| Formula | Symmetry | System | Theory | Remark | Result |
|---|---|---|---|---|---|
| tetragonal polymorph of Hf₀.₅Zr₀.₅O₂ (P42/nmc) with 12.5% of its cation sites taken by Sc and 12.5% by Ta | - | stress-free, one quasi-random Hf12Zr12Sc4Ta4O64 cell | DFT-LDA | not checked against measurements | ⟨ε_∞⟩ 5.45 |
| hydroxylated monoclinic ZrO₂(1̄11), with 4.5 bridging OH per nm², after replacing 1.5 OH per nm² by F | - | 1.33 nm² cell | HSE06//r2SCAN+rVV10 | - | vacuum-level shift ΔE_vac from the unmodified surface, with the slab-interior potential as reference 0.15 eV |
| Al3Ni | Pnma | stoichiometric crystal | PBEsol + transition-state theory with r2SCAN vibrations | the same calculation in r2SCAN missed its lab check on diffusion in compounds; leaves out a mechanism that could be faster; a lower path may exist | E_a of the formula-unit net-transport diffusivity (not tracer) at 300 °C, ∥ a 2.50 eV; log10 D_a of whole formula units (D_a in cm²/s, net transport along a, not tracer) at 100 °C -33.7; log10 D_a of whole formula units (D_a in cm²/s, net transport along a, not tracer) at 300 °C -21.9; log10 D_a of whole formula units (D_a in cm²/s, net transport along a, not tracer) at 400 °C -18.6 |
| clean Si(001)-(2×1) with rebonded SB steps | - | reaction SiH3Cl(g) → SiH2Cl* + H* (dissociative adsorption) at two neighbouring rebonded atoms at a step's foot (bare Si and bare Si), 4.73 nm² cell | r2SCAN+rVV10 | the steps were kept buckled, though a level form with spins is lower in some methods | change in activation energy on including ZPE, with the adsorbed state as the initial state -0.02 eV; ZPE correction to the apparent activation barrier, measured from the separated reactants -0.02 eV; change in zero-point energy on adsorption, before reaction 0.00 eV |
| the aqueous oxidation of the Si-H bond of Si(OH)F2-H by H2O2 | - | 3 further explicit waters, etchant at 1 mol/L, multistep oxidation | ωB97M-V/C-PCM//B3LYP-D4 | this method missed its lab check | free energy of the pre-reaction complex with respect to the isolated reactants at 25 °C 18.4 kJ/mol; ΔG(INT) vs. separated reactants (adduct, 25 °C) 47.7 kJ/mol; G_rel of TS2 (H–O formation + Si–H scission + O–O scission + H transfer, 25 °C, zero at isolated reactants) 98.4 kJ/mol; relative Gibbs energy of the post-reaction complex (25 °C, separated reactants as zero) -437.3 kJ/mol |
| amorphous InGaZnO₄ (a-InGaZnO₄) | - | Zn atom (neighbours O at 1.97, 2.05, 2.05 and 2.09 Å; H at 1.72 Å; nearest metal In at 2.91 Å; 1.72 Å from the defect) at interstitial H (charge -1; as H on metal; nearest metals Zn at 1.7 Å, In at 1.8 Å, Zn at 2.8 Å, In at 2.8 Å and Ga at 2.9 Å) | LAK on r2SCAN geometries | such values missed their lab check; a learned potential made the glass; usually not the lowest form at this charge | zinc-67 quadrupolar coupling C_Q 21.2 MHz; asymmetry parameter of the nuclear quadrupole interaction 0.73 |
| monocation [Ba(OH)(H₂O)₇]⁺ in water solution | - | distorted dodecahedral, singlet | B3LYP-D4/C-PCM with no outer waters | - | Ba–OH distance 2.615 angstrom; min. Ba–water bond length 2.809 angstrom; longest Ba–O(aqua) distance 3.037 angstrom |
| free-standing monolayer 1H-MoS₂ with a 21.8°, S-S-bonded 5-7 tilt boundary and one adsorbed V atom | - | at the transition state for passing through | r2SCAN+rVV10 | - | atom-to-midplane distance of the sheet 1.39 angstrom; Bader effective charge of V, positive for electron loss 1.23 e; V magnetic moment (Hirshfeld) 1.95 μ_B; total magnetic moment 5 μ_B; shortest V–S interatomic distance 2.24 angstrom; shortest V–Mo interatomic distance 2.74 angstrom |
| α-Al₂O₃ | - | Si_Al–C_Al, charge 0, C3 symmetry, atom: the defect's Si, with 6 O as neighbours | r2SCAN meta-GGA | - | Einstein wavenumber ν̃_E in the stiffest direction with the remaining atoms held fixed 536 cm-1; ν̃_E (intermediate-stiffness axis, all other atoms fixed) 535 cm-1; Einstein-oscillator wavenumber ν̃_E for one atom vibrating along its axis of smallest force constant in an otherwise rigid lattice 473 cm-1 |
| oxygen vacancy in amorphous indium–zinc oxide (In:Zn atomic ratio 1:3) | - | mean over sites, Fermi level at the conduction band minimum, against ½O2 | DD-PBE0 | a learned potential made the glass; not checked against measurements; some of its traps are shallow in r2SCAN, and may ionise in a larger cell | defect formation energy E^f[X^q] for q = 0 3.43 eV |
| reaction of adsorbed cyclo[CH(O)CH₂CH₂CHCHCH] with adsorbed O to adsorbed cyclo[CCHCH(O)CH₂CH₂CH] and OH on W(110) | - | - | rev-vdW-DF2 | - | d_TS(C-H), breaking bond 1.62 angstrom; H···O distance in the TS geometry (bond making) 1.25 angstrom; imaginary frequency of the transition state (magnitude, rigid slab) 1494 cm-1; net atomic Bader charges summed over the adsorbate in the transition state -2.46 e; zero-point vibrational energy correction to the forward reaction barrier -0.13 eV |
| amorphous oxide with a metal composition of In:Ga:Zn = 5:1:3 | - | 24 Zn atoms, defect-free, quenched sample 4 | HSE06 on r2SCAN geometries | such values missed their lab check; a learned potential made the glass | mean abs(C_Q) of Zn-67 over all sites 22.5 MHz; site-averaged magnitude of the ⁶⁷Zn NMR quadrupolar coupling C_Q (21 sites with 4 O in the first coordination shell) 22.3 MHz; site-averaged magnitude of the ⁶⁷Zn NMR quadrupolar coupling C_Q (3 sites with 5 O in the first coordination shell) 23.4 MHz |